Simulation summary

Calculations on HfPtGe (Pnma, No. 62) with DFT-r2SCAN yield a mean atomic volume of 16.8 Å³/atom.

With DFT-r2SCAN, we obtain for Pt2NiAl (112) (I4/mmm, No. 139) (slab: large) a meta-GGA (r2SCAN) adsorption energy for *F of -0.98 eV.

With r2SCAN+U, scaled to measurement, we obtain for CaPbLaOF5 (P3m1) (ion: Mn2+) a Mn²⁺ emission energy (r2SCAN+U) of 2.37 eV.

With r2SCAN+rVV10, we obtain for CdBe4Te5 (530) (Cmc21, No. 36) an E_surf of 0.46 J/m^2.

With DFT-r2SCAN, we obtain for SrTi4(AsO4)6 (R-3, No. 148) a mean atomic volume of 14.1 Å³/atom.

With DFT-r2SCAN, we obtain for interstitial He in La3YTi2O10 (Pm, No. 6) a binding energy (BE) of one additional He atom of -0.48 eV, a change in cell volume induced by one extra helium atom of 3.8 Å3 and a net cell magnetic moment change ΔM for one added He atom of 0.00 μ_B.

With DFT-r2SCAN, we obtain for LiMgCdGaO4 (P2/m, No. 10) a mean atomic volume of 10.2 Å³/atom.

Calculations on LiMgGaP2 (112) (Fdd2, No. 43) with DFT-r2SCAN yield an E_surf of 0.73 J/m^2.

Calculations on C2N2Se (Cmce) with DFT-HSE06 yield a calculated smallest valence-to-conduction band separation at the same k-point of 4.84 eV and a calculated electronic band gap Eg with SOC included of 4.84 eV.

Calculations on Ga4As2O9 (Pbam) with G0W0@r2SCAN (with r2SCAN's spin-orbit coupling added) yield a calculated direct QP gap (G₀W₀+SOC) of 5.88 eV and a calculated G0W0+SOC direct–fundamental gap difference of 0.02 eV.

Calculations on Cd2PCl (101) (I-42d, No. 122) with r2SCAN+rVV10 (remark: from the mean of two faces 0.4 eV apart) yield a semilocal ionization energy of 5.85 eV and an EA (semi-local DFT) of 4.40 eV.

When ZnSe (F-43m) is measured, the formation enthalpy is -163.2 kJ/mol, or -0.8457 eV/atom (298 K). Calculations on wurtzite ZnSe (P63mc) with r2SCAN+rVV10 yield a heat of formation of -0.82 eV/atom.